crystal  space group  system  functional  remark  combined contribution of all aluminum atoms to the net spin magnetisation [electrons]  combined contribution of all hafnium atoms to the net spin magnetisation [electrons]  combined contribution of all nitrogen atoms to the net spin magnetisation [electrons]  combined contribution of all oxygen atoms to the net spin magnetisation [electrons]
HfO2 (hafnium(IV) oxide)  Pca21  aluminum-nitrogen pair (Al_Hf–N_O), +3 charge state, spin-1/2, at the O site with 3 Hf neighbors at an average distance of 2.10 Å, near-C1 symmetry  DD-PBE0 on HSE06 geometries  the electron may be partly the host's own  0.02  0.02  0.57  0.39